- Ga<sub>2</sub>AlAs<sub>3</sub> (P3m1, trigonal), ε<sub>biax</sub> = +2.4% in the (0001) plane, all other strains zero: GFN1-xTB (tight binding) (remark: without LO-TO splitting) highest-frequency Γ mode without LO–TO splitting 312 1/cm
- Li<sub>6</sub>CdCl<sub>8</sub> (Fm-3m, cubic): GGA-PBE (remark: without LO-TO splitting) highest-frequency Γ mode without LO–TO splitting 371 1/cm
- L10 NiCu, +1.5% equibiaxial strain in (100): PET-OMAD-S (machine-learned potential) (remark: without LO-TO splitting) highest-frequency Γ mode without LO–TO splitting 272 1/cm
- scandium orthoaluminate (R3c, rhombohedral), P = 6 GPa: rigid-ion Morse (force field) (remark: without LO-TO splitting) highest-frequency Γ mode without LO–TO splitting 855 1/cm